Within PET-OMAD-S+D3(BJ) (machine-learned potential), InSc3O6 (R3) (ε_biax = -1% in the (0001) plane) is found to have an elastic strain energy of 2.483 meV per atom and an average in-plane normal stress (+ tensile, − compressive) of -3.418 GPa.
Sr2HfZrO6 (P4/mcc) (+0.75% biaxial strain in the (001) plane) was studied in SevenNet-l3i5 (machine-learned potential), where its elastic strain energy equals 1.377 meV per atom and its average in-plane normal stress (+ tensile, − compressive) equals 2.057 GPa.
Zr2TiGeO8 (Cm) (ε_biax = +3% in the (100) plane) was studied in PET-OMAD-S (machine-learned potential), where its elastic strain energy equals 14.21 meV per atom and its average in-plane normal stress (+ tensile, − compressive) equals 5.514 GPa.
W3MoS8 (P-6m2) (+1.5% shear strain between [1-100] and [0001]) was studied in SevenNet-0+D3(BJ) (machine-learned potential), where its elastic strain energy equals 0.184 meV per atom and its shear stress τ equals 0.223 GPa.
Within SevenNet-l3i5 (machine-learned potential), CdZn3S2Se2 (P3m1) ((0001) biaxial strain, ε_∥ = -3.6%, ε_⊥ = 0) is found to have an elastic strain energy of 26.50 meV per atom and an average in-plane normal stress (+ tensile, − compressive) of -5.487 GPa.
Within PET-OMAD-S (machine-learned potential), GeSi3 (P-4m2) ((100) biaxial strain, ε_∥ = +3.6%, ε_⊥ = 0) is found to have an elastic strain energy of 31.04 meV per atom and an average in-plane normal stress (+ tensile, − compressive) of 6.239 GPa.
Within rigid-ion Morse (force field), Sn3GeO8 (Cmmm) (ε = +2% along [010], all other strain components zero) is found to have an elastic strain energy of 6.058 meV per atom and a longitudinal stress in uniaxial tension (+) or compression (−) of 8.334 GPa.
Within r2SCAN, GaBN2 (P3m1) ((0001) biaxial strain, ε_∥ = +1.6%, ε_⊥ = 0) is found to have an elastic strain energy of 7.165 meV per atom and an average in-plane normal stress (+ tensile, − compressive) of 8.543 GPa.
CuZr (Pm-3m) (+2% biaxial strain in the (111) plane) was studied in PET-OMat-S (machine-learned potential), where its elastic strain energy equals 7.387 meV per atom and its average in-plane normal stress (+ tensile, − compressive) equals 3.400 GPa.
Within PBE, Pb2CdSn3Te6 (P4/mmm) (uniaxial strain ε = +0.5% along [110]) is found to have an elastic strain energy of 0.263 meV per atom and a longitudinal stress in uniaxial tension (+) or compression (−) of 0.499 GPa.
SnSSe (C2/m) (+1% uniaxial strain along [010]) was studied in PET-OMat-S+D3(BJ) (machine-learned potential), where its elastic strain energy equals 0.783 meV per atom and its longitudinal stress in uniaxial tension (+) or compression (−) equals 0.982 GPa.
tetragonal CaTiO3 (I4/mcm) (+0.75% uniaxial strain along [100]) was studied in PBEsol, where its elastic strain energy equals 0.480 meV per atom and its longitudinal stress in uniaxial tension (+) or compression (−) equals 1.837 GPa.
Within rigid-ion Morse (force field), Li8ZrO6 (R-3) (+3.6% [11-20]/[1-100] shear strain) is found to have an elastic strain energy of 1.579 meV per atom and a shear stress τ of 1.527 GPa.
Hf2Sn2SeS7 (P1) (ε_biax = +1.5% in the (001) plane) was studied in PET-MAD-S 1.6 (machine-learned potential), where its elastic strain energy equals 4.253 meV per atom and its average in-plane normal stress (+ tensile, − compressive) equals 2.170 GPa.
Within r2SCAN+D4, Al3NPAs (P3m1) (+2.4% uniaxial strain along [0001]) is found to have an elastic strain energy of 6.648 meV per atom and a longitudinal stress in uniaxial tension (+) or compression (−) of 5.120 GPa.
Si2GeO6 (C2) (+0.75% biaxial strain in the (001) plane) was studied in PBEsol, where its elastic strain energy equals 0.207 meV per atom and its average in-plane normal stress (+ tensile, − compressive) equals 0.582 GPa.
Within optB88-vdW, scheelite-type NaO4I (I41/a) (-1.5% biaxial strain in the (001) plane) is found to have an elastic strain energy of 1.553 meV per atom and an average in-plane normal stress (+ tensile, − compressive) of -1.140 GPa.
RuIr3O8 (R-3) (ε_biax = -2.4% in the (0001) plane) was studied in PBE, where its elastic strain energy equals 21.68 meV per atom and its average in-plane normal stress (+ tensile, − compressive) equals -14.97 GPa.
Fe5CoB6 (Amm2) ((100) biaxial strain, ε_∥ = +3.6%, ε_⊥ = 0) was studied in PBE (remark: doubtful), where its elastic strain energy equals 31.71 meV per atom.
Ba2FeTaO6 (P4/mmm) (-3% uniaxial strain along [110]) was studied in CHGNet 0.3.0 (machine-learned potential) (remark: not the ground state), where its elastic strain energy equals 7.214 meV per atom and its longitudinal stress in uniaxial tension (+) or compression (−) equals -5.672 GPa.
InGaP2 (P3m1) (uniaxial strain ε = -1.6% along [0001]) was studied in LDA, where its elastic strain energy equals 2.808 meV per atom and its longitudinal stress in uniaxial tension (+) or compression (−) equals -2.470 GPa.
Within PBEsol, In4GaAlP6 (Cm) (+3.38% [001]/[010] shear strain) is found to have an elastic strain energy of 2.072 meV per atom and a shear stress τ of 0.833 GPa.
Within PBEsol, a two-dimensional structure of MoSSe (under an in-plane biaxial strain of -3%) is found to have an elastic strain energy of 28.52 meV per atom and an avg. in-plane σ_2D (tension > 0) of -5.325 N/m.
Within PBEsol, α-CsSnI3 (Pm-3m) (+2.4% uniaxial strain along [111]) is found to have an elastic strain energy of 0.941 meV per atom and a longitudinal stress in uniaxial tension (+) or compression (−) of 0.275 GPa.
CuPt-ordered InGaAs2 (ε_biax = +2.4% in the (0001) plane) was studied in PBEsol, where its elastic strain energy equals 10.80 meV per atom and its average in-plane normal stress (+ tensile, − compressive) equals 2.832 GPa.
A two-dimensional structure of tantalum disulfide (under an in-plane biaxial strain of -1%) was studied in PET-OMat-S (machine-learned potential), where its elastic strain energy equals 2.904 meV per atom and its avg. in-plane σ_2D (tension > 0) equals -1.490 N/m.
Within r2SCAN+D3(BJ)-ATM, α-quartz silica (P3221) (ε_biax = +3% in the (0001) plane) is found to have an elastic strain energy of 6.311 meV per atom and an average in-plane normal stress (+ tensile, − compressive) of 2.550 GPa.
InGaScAlO6 (Cm) (-1.5% uniaxial strain along [010]) was studied in PBE, where its elastic strain energy equals 2.098 meV per atom and its longitudinal stress in uniaxial tension (+) or compression (−) equals -3.828 GPa.
Within PBE, CuAu-ordered Ga2AsSb (P-4m2) (+1.5% uniaxial strain along [001]) is found to have an elastic strain energy of 0.894 meV per atom.
Fe8Co7Ni (P4/mmm) (-1% biaxial strain in the (001) plane) was studied in PET-OMat-S (machine-learned potential), where its elastic strain energy equals 0.811 meV per atom and its average in-plane normal stress (+ tensile, − compressive) equals -1.089 GPa.
Within PET-OMat-S+D3(BJ) (machine-learned potential), Na2CoGaO4 (C2/m) (+1.6% uniaxial strain along [010]) is found to have an elastic strain energy of 1.873 meV per atom and a longitudinal stress in uniaxial tension (+) or compression (−) of 3.816 GPa.
MgCuP (Pnma) (+3.6% [001]/[010] shear strain) was studied in PBE, where its elastic strain energy equals 2.913 meV per atom and its shear stress τ equals 1.734 GPa.